Simulation summary

crystal, space group, theory, remark, enthalpy of formation [eV atom⁻¹]
Ni₆SiC₂F₆, No. 162, r2SCAN+rVV10, -, -0.87
PbSi₅CGe₅, No. 156, GGA-PBEsol, -, 0.31
C4H6N4O3Se2, P-1, SevenNet-l3i5+D3(BJ) (machine-learned potential), -, -0.17
WPSe₅, No. 15, HSE, -, -0.02
CaFeCoC₂, No. 119, HSE, -, 0.31
Ba₂Rh₂Zn, No. 166, mBEEF, doubtful: it includes the strain energy of another functional's geometry, -0.37
KAcFeH₆, No. 156, PET-OMat-S (machine-learned potential), -, -0.33
Y₂Ru₃Li, No. 166, GGA-PBEsol, -, -0.15
Pd₅Mn₂Sb, No. 139, OFR2, not the ground state; doubtful: it includes the strain energy of another functional's geometry, -0.31
Ti₃Ru₄Ni₂Al₃, No. 164, MACE-MPA-0 (machine-learned potential), -, -0.74
LuBiSi₂O₇, No. 5, GGA-PBEsol, -, -2.67
Cs₂YbBrCl₃, No. 67, r²SCAN, -, -2.51
ZrTiSnS₆, No. 156, rev-vdW-DF2, -, -1.20
HfFeBC, No. 129, OFR2, not the ground state; doubtful: it includes the strain energy of another functional's geometry, -0.64
TiZnIn, P63/mmc, GGA-PBEsol, -, -0.15
Si₅Ge₆C, No. 6, PET-OMAD-S (machine-learned potential), -, 0.17